Formula; System; Theory; Result
gas-phase reaction CoCp(CO) + Si(OH)(CH3)(OSiH3)2 → CoH(OSi(CH3)(OSiH3)2)Cp(CO); "second reactant: a molecular model of a silanol beside a methyl; surface modeled: a low-k organosilicate"; ωB97M-V//ωB97X-D3(BJ); "Eckart κ(T) at T = 100 °C for the highest TS of the reaction on the singlet surface 3; Eckart κ(T) at T = 200 °C for the highest TS of the reaction on the singlet surface 1.9; Eckart κ(T) at T = 300 °C for the highest TS of the reaction on the singlet surface 1.5; Eckart κ(T) at T = 400 °C for the highest TS of the reaction on the singlet surface 1.4"
gas-phase oxidative addition of HCl to RhCl(PF₃)₂ to form RhHCl₂(PF₃)₂; -; ωB97M-V//ωB97X-D3(BJ); "Eckart tunnelling factor κ at 100 °C for the highest TS 1; Eckart tunnelling factor κ at 200 °C for the highest TS 1; Eckart tunnelling factor κ at 300 °C for the highest TS 1; Eckart tunnelling factor κ at 400 °C for the highest TS 1"